According to GFN1-xTB (tight binding), SnGe7 (I-42m) (remark: doubtful: the cell and its end members may not have kept one structure) has an energy of mixing from Sn and Ge in the I41/amd structure of -115.4 meV/atom.